{"formula": "Cd4HgSe2Te3", "sg": "R3m", "case": "(010) surface, 4.5 Å film", "xc": "HSE06 hybrid DFT", "E_surf [J/m2]": 0.17}
{"formula": "Y4SnC2Bi", "sg": "P-6m2", "xc": "r2SCAN meta-GGA", "average DOS within approximately ±0.2 eV of the Fermi level [states/eV per atom]": 0.332}
{"formula": "IrGe4", "sg": "C2/c", "xc": "WC", "average DOS within approximately ±0.4 eV of the Fermi level [states/eV per atom]": 0.318}
{"formula": "TaNb4Mn5", "sg": "P4/mmm", "xc": "WC", "remark": "doubtful: it includes the strain energy of another functional's geometry", "formation energy [eV/atom]": -0.16}
{"formula": "BiAsSe", "sg": "Pnma", "case": "(110) surface, 5.2 Å film", "xc": "r2SCAN meta-GGA", "E_surf [J/m2]": 0.27}
{"formula": "L12 PtCu3", "case": "gallium substitutional on platinum (Ga_Pt), 1 in 8", "xc": "DFT (PBEsol)", "average DOS within approximately ±0.4 eV of the Fermi level [states/eV per atom]": 0.335}
{"formula": "RbCaF3", "sg": "P4/mbm", "case": "(101) surface, 14.5 Å film", "xc": "PET-MAD-S 1.6 (machine-learned potential)", "E_surf [J/m2]": 0.74}
{"formula": "Ca3TaN3", "sg": "Cmcm", "case": "(001) surface, 5.1 Å film", "xc": "DFT (PBEsol)", "E_surf [J/m2]": 0.76}